Simulation summary

1. InAl5NAs5 (Pmm2): r²SCAN density 4.168 g/cm^3, mean nearest-neighbour distance 2.358 angstrom, lattice constant a 3.887 angstrom, lattice parameter b 3.976 angstrom, c-axis lattice parameter 16.46 angstrom, avg. NN distance at the N site (4 neighbors) 2.177 angstrom
2. Ti5NbCo6 (Immm): BLYP mean density of states in a window of roughly ±0.4 eV centred on EF 1.016 states/eV per atom
3. LaPtBiO (P4/nmm): HSE (remark: doubtful: it includes the strain energy of another functional's geometry) E_f -1.8 eV per atom
4. ZnSc4As4S (R3m), -1.5% uniaxial strain along [11-20], other dimensions held: r²SCAN (remark: doubtful) electron band mass 3.38 m_e